First-principles data

HSE06 predicts that GaMn<sub>2</sub>LiO<sub>4</sub> (space group I-42m, No. 121) (remark: not the ground state; without LO-TO splitting) has an ω<sub>max</sub>(Γ) of 645 1/cm.
r2SCAN gives Ga2TeSSe (space group Cc) a unit cell dimension a of 10.46 angstrom, a lattice parameter b of 9.819 angstrom, a c-axis length of 7.278 angstrom, a D<sub>calc</sub> of 4.328 g/cc, an avg. NN distance r<sub>NN</sub> of 2.389 angstrom and a conventional-cell β of 129.1 degrees.
r2SCAN gives CuNiPtSc (space group Pmmm, No. 47) a room-temperature resistivity of 15.2 μΩ·cm.
MACE-MPA-0+D3(BJ) (machine-learned potential) gives Al<sub>2</sub>InB<sub>2</sub>N<sub>5</sub> (space group Imm2, No. 44) (+3% uniaxial strain along [001], other dimensions held) (remark: without LO-TO splitting) an ω<sub>max</sub>(Γ) of 869 1/cm.
r2SCAN predicts that Hf2GePtS8 (space group C2/m) has a cell volume per atom of 21.5 Å³ per atom.
HSE06 predicts that Al<sub>4</sub>Pt<sub>2</sub>Rh (space group R-3m, No. 166) has a calculated band-gap energy of 0.00 eV.
r2SCAN+SOC gives PbHg7SSe7 (space group P3m1) an E<sub>form</sub> of -0.27 eV/atom.
SCAN gives PdAgP (space group F-43m, No. 216) a cell volume per atom of 16.6 Å³ per atom.
PBEsol predicts that Ga<sub>3</sub>Ru (space group P4<sub>2</sub>/mnm, No. 136) (remark: without LO-TO splitting) has an ω<sub>max</sub>(Γ) of 316 1/cm.
PBEsol gives Ag<sub>2</sub>Si (space group P4/nmm, No. 129) an E<sub>form</sub> of 0.22 eV/atom.
PBEsol gives AgNaTe (space group Cmme, No. 67) a harmonic mean of the directional hole effective masses of 0.798 mₑ, a G<sub>VRH</sub> of 6.46 GPa, an E<sub>VRH</sub> of 17.29 GPa, a ν (Hill average) of 0.339 and a polycrystalline longitudinal sound velocity of 2.379 km/s.
r2SCAN predicts that CuAuMnGeSe4 (space group I-4) has an E<sub>form</sub> of -0.36 eV/atom.